DFT results

monoclinic zirconia [P2₁/c], N-for-O substitution adjacent to a Sr-for-Zr substitution, charge +3, on the O site with 3 Zr at 2.05 to 2.16 Å, atom: Sr with 9 O at 2.20 to 3.12 Å and 1 N at 2.72 Å, part of the defect
functional: r2SCAN ΔSCF
remark: such values missed their lab check, which had only other elements
Sr 3d BE shift referenced to the strontium-on-zirconium defect with charge -2: 2.89 eV
initial-state component of the Sr 3d XPS chemical shift, referenced to strontium substituting for zirconium in the -2 charge state: 2.88 eV
core-hole screening contribution to the Sr 3d binding-energy shift with respect to substitutional Sr_Zr with charge -2: 0.01 eV

tetragonal strontium titanate, Pt-for-Ti substitution, charge 0, atom: Sr with 12 O at 2.65 to 2.88 Å and 1 Pt at 3.38 Å, 3.4 Å from the defect
functional: r2SCAN ΔSCF
remark: such values missed their lab check, which had only other elements
Sr 3d core-level shift relative to the perfect crystal: 0.08 eV
Sr 3d initial-state CLS vs. defect-free bulk: 0.08 eV
screening contribution to the Sr 3d binding-energy shift with respect to the pristine crystal: 0.00 eV